Calculations on Ag3 Co2 Ni3 (Amm2) with EAM (force field) yield a lowest zone-centre optic mode frequency (negative when imaginary) of 78.77 cm⁻¹.
Calculations on Au2 C3 S3 (P-1) with PET-OMAD-S (machine-learned potential) yield a lowest zone-centre optic mode frequency (negative when imaginary) of 29.22 cm⁻¹.
Calculations on Nb3 Zn2 (I4/mmm) with PBEsol yield a lowest zone-centre optic mode frequency (negative when imaginary) of 81.35 cm⁻¹.
With SevenNet-0 (machine-learned potential), we obtain for Co6 Ni1 Pt1 (P4/nmm) a lowest zone-centre optic mode frequency (negative when imaginary) of 54.78 cm⁻¹.
With MACE-MPA-0 (machine-learned potential), we obtain for Ga3 In1 Ni4 (R-3m) a lowest zone-centre optic mode frequency (negative when imaginary) of 70.89 cm⁻¹.
Calculations on Al1 Cd1 Ni2 (P4/mmm) with SevenNet-l3i5 (machine-learned potential) yield a lowest zone-centre optic mode frequency (negative when imaginary) of 99.68 cm⁻¹.
Calculations on Mo1 Re4 Ta2 (C2/m) with PBEsol yield a lowest zone-centre optic mode frequency (negative when imaginary) of 109.2 cm⁻¹.
With PBEsol, we obtain for Al2 B1 In1 N4 (P3m1) a lowest zone-centre optic mode frequency (negative when imaginary) of 85.69 cm⁻¹.
Calculations on Ba1 Mg1 Te2 (P4/mmm) with vdW-DF-C09 yield a lowest zone-centre optic mode frequency (negative when imaginary) of -82.53 cm⁻¹.
Calculations on Ag5 Pd1 Sn2 (R3m) with PET-OMat-S (machine-learned potential) yield a lowest zone-centre optic mode frequency (negative when imaginary) of 34.10 cm⁻¹.
Calculations on ThCr2Si2-type BaPd2As2 (I4/mmm) with r2SCAN yield a lowest zone-centre optic mode frequency (negative when imaginary) of -37.72 cm⁻¹.
With SG4, we obtain for Cu1 V2 (Fmmm) a lowest zone-centre optic mode frequency (negative when imaginary) of 122.7 cm⁻¹.